When F-43m AlAs(110) on Fdd2 PtF4(110) is calculated with r2SCAN+rVV10, the work of separation W_sep is 2.75 J/m^2, the shortest interatomic distance across the interface is 1.66 angstrom and the interface dipole Δ is -2.69 eV. When orthorhombic IrSi(011)/tetragonal Hf₃Te₂(001) is calculated with r2SCAN+rVV10, the work of separation W_sep is 0.62 J/m^2, the shortest interatomic distance across the interface is 2.79 angstrom and the work function of IrSi minus that of Hf₃Te₂ is 0.83 eV. When the Ga₀.₂₅Al₀.₇₅Sb/GaSb₀.₇₅As₀.₂₅ interface (substrate: InAs₀.₆₂₅P₀.₃₇₅(001)) is calculated with HSE06 with spin–orbit coupling, the barrier height for electrons going from Ga0.25Al0.75Sb to GaSb0.75As0.25 is -0.504 eV, the barrier height for holes going from Ga0.25Al0.75Sb to GaSb0.75As0.25 is -0.148 eV, the computed energy gap of Ga0.25Al0.75Sb is 1.191 eV and the computed energy gap of GaSb0.75As0.25 is 0.539 eV. When body-centered cubic Nb(110)/hexagonal Ti₃Se₄(11-20) is calculated with r2SCAN+rVV10, the work of separation W_sep is 2.11 J/m^2, the shortest interatomic distance across the interface is 2.53 angstrom and the work function of Nb minus that of Ti₃Se₄ is 0.24 eV. We ran r2SCAN+rVV10 on rhombohedral PdCoO₂(01-15)/orthorhombic Nb₂B₃(010) and found that its work of separation W_sep is 3.95 J/m^2, its shortest interatomic distance across the interface is 2.12 angstrom and its work function of PdCoO₂ minus that of Nb₂B₃ is 0.19 eV. When cubic RuAl(110)/cubic PtAl(110) is calculated with r2SCAN+rVV10, the work of separation W_sep is 3.40 J/m^2, the shortest interatomic distance across the interface is 2.33 angstrom and the work function of RuAl minus that of PtAl is 0.10 eV. When the cubic InSb(111)A/high-temperature hexagonal BaAl₂O₄(0001) heterointerface is calculated with r2SCAN+rVV10 with HSE06 band edges, the barrier height for holes going from InSb to BaAl₂O₄ is 4.09 eV and the barrier height for electrons going from BaAl₂O₄ to InSb is -1.46 eV. When F-43m AlAs(110) on P-4m2 AlInP2(100) [zincblende (110)], fit 2 is calculated with r2SCAN+rVV10, the ideal work of separation is 2.11 J/m^2, the shortest interatomic distance across the interface is 2.36 angstrom and the interface dipole Δ is -0.08 eV. We ran r2SCAN with HSE06 band edges on crystalline V3HfN4 on amorphous HfO2 (remark: a learned potential made the glass; doubtful) and found that its p-type barrier height is 4.28 eV. When trigonal HfS₂(0001)/cubic AlSb(110) is calculated with r2SCAN+rVV10, the work of separation W_sep is 0.20 J/m^2, the shortest interatomic distance across the interface is 3.48 angstrom and the interface dipole Δ is 0.27 eV. When the rhombohedral CuAlO₂(01-12)/cubic BaSe(100) heterointerface is calculated with r2SCAN+rVV10 with HSE06 band edges, the barrier height for holes going from CuAlO₂ to BaSe is -0.51 eV and the barrier height for electrons going from BaSe to CuAlO₂ is 0.32 eV. We ran r2SCAN+rVV10 with HSE06 band edges on rock salt-type MgO(001) with an Al₃Sc(111) overlayer and found that its n-type barrier height is 2.98 eV.